Simulation summary

Crystal & Symmetry & Method & Remark & Onset of direct absorption at 1 per μm [eV] & Computed onset above band gap [eV] & Onset of direct absorption at 10 per μm [eV] & Direct absorption at 589 nm [per μm] & Efficiency of an ideal solar cell 0.5 μm thick by direct absorption [%] \\
\hline
Na$_2$CuF$_4$ & P2$_1$/c & r2SCAN shifted to the HSE06 gap & - & 5.45 & 0.01 & 7.49 & 0.00 & 0.0 \\
Fr$_3$La(AsO$_4$)$_2$ & P-3m1 & r2SCAN shifted to the HSE06 gap & - & 6.41 & 0.91 & 6.69 & 0.00 & 0.0 \\
CaSnCl$_6$ & C2/m & r2SCAN+rVV10 shifted to the HSE06 gap & - & 4.01 & 0.20 & 5.04 & 0.00 & 0.0 \\
AgScCr$_2$O$_8$·2H$_2$O & P-1 & r2SCAN shifted to the HSE06 gap & - & 2.93 & 0.09 & 3.03 & 0.00 & 4.6 \\
hcp Kr & P63/mmc & r2SCAN+rVV10 shifted to the HSE06 gap & - & 8.69 & 0.01 & 9.25 & 0.00 & 0.0 \\
Na$_4$UO$_5$ & I4/m & r2SCAN shifted to the HSE06 gap+SOC & - & 3.94 & 0.17 & 5.01 & 0.00 & 0.1 \\
Na$_2$NiHfO$_4$ & P2/m & r2SCAN+U shifted to the HSE06 gap & - & 5.21 & 0.36 & 5.42 & 0.00 & 0.0 \\
KYMnS$_3$ & Cmcm & r2SCAN+rVV10 shifted to the HSE06 gap & - & 3.34 & 0.26 & 3.46 & 0.00 & 2.1 \\
Hg3NpSe2Cl6 & C2/m & r2SCAN+rVV10 shifted to the HSE06 gap & - & 3.18 & 0.43 & 3.96 & 0.00 & 1.8 \\
Ba$_3$Ti$_4$Nb$_4$O$_{21}$ & C2/c & r2SCAN shifted to the HSE06 gap & - & 4.12 & 0.56 & 4.43 & 0.00 & 0.0 \\
PbTcO$_4$F & C2/m & r2SCAN+rVV10 shifted to the HSE06 gap & - & 3.51 & 0.19 & 3.70 & 0.00 & 1.1 \\
perovskite gadolinium orthogallate & - & r2SCAN shifted to the HSE06 gap & - & 5.76 & 0.05 & 6.11 & 0.00 & 0.0 \\
VO(HPO$_4$)·2H$_2$O & P2$_1$/c & r2SCAN+U+rVV10 shifted to the HSE06 gap & - & 5.16 & 1.61 & 5.66 & 0.00 & 0.3 \\
Ca$_2$LuSbO$_6$ & R-3 & r2SCAN shifted to the HSE06 gap & - & 5.90 & 0.31 & 6.49 & 0.00 & 0.0 \\
stillwellite-type barium borophosphate & - & r2SCAN shifted to the HSE06 gap & - & 8.39 & 0.86 & 8.78 & 0.00 & 0.0 \\
LiMnP$_3$O$_9$ & P2$_1$2$_1$2$_1$ & r2SCAN+U shifted to the HSE06 gap & - & 6.62 & 0.78 & 8.50 & 0.00 & 0.0 \\
Li$_4$CrTaO$_6$ & C2 & r2SCAN+U shifted to the HSE06 gap & - & 5.02 & 0.16 & 5.15 & 0.00 & 0.0 \\
CsBe$_2$GaF$_8$ & R-3m & r2SCAN shifted to the HSE06 gap & - & 8.56 & 0.18 & 9.82 & 0.00 & 0.0 \\
LaBiO3 & R3c & r2SCAN shifted to the HSE06 gap+SOC & - & 4.00 & 0.08 & 4.05 & 0.00 & 0.0 \\
Na$_3$GdI$_3$Br$_3$ & R3 & r2SCAN+rVV10 shifted to the HSE06 gap & - & 4.49 & 0.27 & 5.59 & 0.00 & 0.0 \\
Ca$_3$Lu$_4$O$_9$ & R3 & r2SCAN shifted to the HSE06 gap & - & 5.49 & 0.11 & 6.26 & 0.00 & 0.0 \\
Rb$_3$Ca$_2$Cl$_7$ & I4/mmm & r2SCAN+rVV10 shifted to the HSE06 gap & - & 6.53 & 0.21 & 7.31 & 0.00 & 0.0 \\
LiMnInF$_6$ & P4$_2$nm & r2SCAN+U shifted to the HSE06 gap & - & 4.89 & 0.88 & 7.90 & 0.00 & 0.0 \\
CuCr$_2$O$_4$H & P-6m2 & r2SCAN+U shifted to the HSE06 gap & - & 3.91 & 0.40 & 3.97 & 0.00 & 0.1 \\
Sr$_4$Ca$_3$MnO$_8$ & R-3m & r2SCAN+U shifted to the HSE06 gap & - & 4.98 & 0.92 & 5.35 & 0.00 & 0.0 \\
Ni(CH$_3$O$_2$N$_2$)$_2$·2H$_2$O & C2/c & r2SCAN+U+rVV10 shifted to the HSE06 gap & - & 5.90 & 0.06 & 7.19 & 0.00 & 0.0 \\
CeMo$_3$(BO$_3$)$_4$ & R32 & r2SCAN+U shifted to the HSE06 gap & - & 5.49 & 1.55 & 6.54 & 0.00 & 0.0 \\
C$_5$H$_8$N$_4$O$_4$ & Cc & r2SCAN+rVV10 shifted to the HSE06 gap & - & 5.36 & 0.44 & 5.81 & 0.00 & 0.0 \\
PbErInCl$_6$ & P-31c & r2SCAN+rVV10 shifted to the HSE06 gap & 4f levels left out & 4.36 & 0.06 & 4.58 & 0.00 & 0.0 \\
C$_9$H$_{10}$CuN$_6$O & P-1 & r2SCAN+rVV10 shifted to the HSE06 gap & - & 3.40 & 0.57 & 3.48 & 0.00 & 2.7 \\
CaMg2S3 & P-3m1 & r2SCAN shifted to the HSE06 gap & - & 4.51 & 0.64 & 5.08 & 0.00 & 0.0 \\
K$_2$Zn$_2$TeO$_6$ & C2/m & r2SCAN shifted to the HSE06 gap & - & 5.02 & 0.99 & 5.59 & 0.00 & 0.0 \\